Crystal & Space group & System & Method & Remark & Result \\
\hline
delta-chromium metal & - & Mo(Cr) defect (14-fold site), 1 in every 32 substituted & PET-OMat-S (machine-learned potential) & - & energy of substitution 0.41 eV \\
Al2Ag4La (100) & I4/mmm & 10.4 Å slab & hybrid DFT (HSE06) & - & work function Φ 3.69 eV \\
double perovskite NbLa2LiO6 (010) & - & 11.5 Å slab & hybrid DFT (HSE06) & - & electron affinity χ 1.64 eV \\
cobalt phosphoselenide (CoPSe) & Pca2_1 & (010) face, 11.1 Å slab & MACE-MPA-0 (machine-learned potential) & - & surface energy σ 0.74 J/m² \\
SnAg2RaSe4 & I222 & - & hybrid DFT (HSE06) & - & computed maximum gap around the Fermi energy 1.100 eV; computed HOMO-LUMO gap 1.100 eV \\
AgCuPt2Mn4 & C222 & - & SevenNet-l3i5 (machine-learned potential) & not the ground state & volume 14.3 A^3/atom \\
orthorhombic calcium zirconium oxide & - & - & MS0 & - & mh* (harmonic average over directions) 0.913 m0; median photon energy of the optical transitions 8.823 eV \\
Ga3PtBa & C2/c & Cd(Ga) defect (5-fold site), 1 in every 18 substituted & HSE12s & - & density of electronic states g(E) within roughly 0.4 eV on either side of the Fermi level 0.397 states/eV per atom \\
In4Co2La3 & P3 & V(La)[0] defect, vs. pure elements, 27 atoms/cell & PET-OMat-S (machine-learned potential) & - & E_f 2.49 eV \\
Sc2Fe3Ir & R-3m & neutral Sc-on-Fe antisite, 24-atom cell & DFT (PBEsol) & - & density of electronic states g(E) within roughly 0.4 eV on either side of the Fermi level 0.904 states/eV per atom; spin polarization around the Fermi energy -9.08 %; net μ_spin per cell 15.75 μ_B; largest local magnetic moment (spin contribution) 1.827 μ_B \\
Al7GaAs4Sb4 & R3m & Al(As)[0] defect (site 4 of 4), 48-atom supercell & SOGGA & doubtful: the moment doesn't fit the electron count, so bands are partly filled on this k-mesh & net μ_spin per cell 1.248 μ_B; largest local magnetic moment (spin contribution) 0.081 μ_B \\
TiHf5N5 (100) & C2/m & 4.7 Å slab & r2SCAN+SOC & - & work function Φ 3.36 eV \\
Ni3Pt5Fe2 & P4/mmm & - & DFT (r2SCAN) & - & cell length a 2.715 Å; length of lattice vector c 18.24 Å \\
Hf5CuZn4 & P4/mmm & (110) surface, 9.2 Å film & HSEsol & - & density of electronic states g(E) within roughly 0.2 eV on either side of the Fermi level 0.672 states/eV per atom \\
Ir6CrTi & P4/mmm & - & TM & - & density of electronic states g(E) within roughly 0.4 eV on either side of the Fermi level 0.754 states/eV per atom; spin polarization around the Fermi energy 27.12 %; largest local magnetic moment (spin contribution) 1.548 μ_B \\
CoRuCaSi2 (100) & I-4m2 & 12.0 Å slab & PET-OMat-S (machine-learned potential) & - & surface energy σ 1.83 J/m² \\
FeSi2 & P4/mmm & (101) surface, 9.5 Å film & MACE-MPA-0 (machine-learned potential) & - & surface energy σ 1.65 J/m² \\
LaPt2Zn2 & P4/mmm & neutral La vacancy, 30-atom cell & hybrid DFT (HSE06) & - & density of electronic states g(E) within roughly 0.4 eV on either side of the Fermi level 0.363 states/eV per atom \\
Pt4CoFe5 & Pmmm & - & PET-OMat-S (machine-learned potential) & - & bulk modulus B0 188 GPa \\
Al2MoNb3C2 & P3m1 & Ta(Nb) defect (site 1 of 3), 1 in every 12 substituted & DFT (r2SCAN) & - & density of electronic states g(E) within roughly 0.4 eV on either side of the Fermi level 0.367 states/eV per atom \\
VCuAg2Te4 & P-42m & Vac(Cu)[0] defect, vs. pure elements, 32 atoms/cell & DFT (PBEsol) & doubtful & E_f 0.61 eV \\
CaNiGe & P4/nmm & (100) surface, 8.3 Å film & DFT (r2SCAN) & - & density of electronic states g(E) within roughly 0.2 eV on either side of the Fermi level 0.668 states/eV per atom \\
Ruddlesden-Popper barium orthostannate & - & - & OFR2 & - & computed maximum gap around the Fermi energy 2.922 eV; computed HOMO-LUMO gap 2.922 eV \\
Sr2Pd4GeBi3 & P-4m2 & neutral Pd vacancy (site 2 of 3), 30-atom cell, from the pure elements & hybrid DFT (HSE06) & doubtful: it includes the strain energy of another functional's geometry & E_f 1.12 eV \\
MnYSi & Pnma & V(Y)[0] defect, 24-atom supercell & DFT (r2SCAN) & - & density of electronic states g(E) within roughly 0.4 eV on either side of the Fermi level 0.555 states/eV per atom; spin polarization around the Fermi energy 4.73 %; net μ_spin per cell 0.789 μ_B; largest local magnetic moment (spin contribution) 3.916 μ_B \\
Cu2UP2 (11-20) & P-3m1 & 7.7 Å slab & hybrid DFT (HSE06) & doubtful & electron affinity χ 3.58 eV \\
SnCr6Si & Pm-3 & - & hybrid DFT (HSE06) & - & density of electronic states g(E) within roughly 0.4 eV on either side of the Fermi level 0.528 states/eV per atom; excess enthalpy over a mechanical mixture of Pm-3n Cr3Si and Pm-3n Cr3Sn 19.44 meV/atom \\
InGaSe3 & Cmc21 & sheet, 1 layer & HSE06+D3(BJ) & - & computed E_gap 2.19 eV \\
Ca2AgGaSe4 & I-42m & - & MS2 & - & electron effective mass m* 0.22 m0 \\
Ca2NaKBr6 & R3 & - & mTASK & doubtful & mh* (harmonic average over directions) 2.482 m0 \\
AuLaSrGe (110) & F-43m & 7.9 Å slab & BEEF-vdW & doubtful: it includes the strain energy of another functional's geometry & surface energy σ 0.69 J/m² \\
Co4WTi & P-6m2 & Hf(Ti) defect, 1 in every 6 substituted & DFT (PBEsol) & - & energy of substitution -0.04 eV \\